[HSE06] K2NiF4-type dipotassium tetrafluorozincate: calculated least direct gap = 8.23 eV
[r2SCAN] As16 Be8 Nb1 Si4 Sn3 (I-4) (remark: the magnetic order is undecided): largest atomic moment = 0.61 μB, magnetisation = 0.02 T, lead of parallel spins over the best other order = -2 meV per magnetic atom
[r²SCAN+rVV10] palladium monoselenide (P4_2/m), neutral Se vacancy: change of the net moment by a vacancy = 0.00 μB
[HSE06+D3] CdSn7(SCN)8F8 (Cm): volume = 18.9 Å³/atom
[r²SCAN+rVV10] In7 Se20 Ta1 (P1): density = 5.27 g/cm³, energy above competing phases = 102 meV/atom, cohesive energy = 3.32 eV/atom
[r2SCAN] alpha-magnesium pyrovanadate: bulk modulus = 102 GPa
[HSE06] CdGaPS (R3m): calculated least direct gap = 2.10 eV, calculated band gap with spin-orbit coupling = 2.07 eV, density = 4.50 g/cm³, energy above competing phases = 41 meV/atom
[r2SCAN] CsNaCdS2 (I-4m2), (001) surface: surface energy = 0.25 J/m2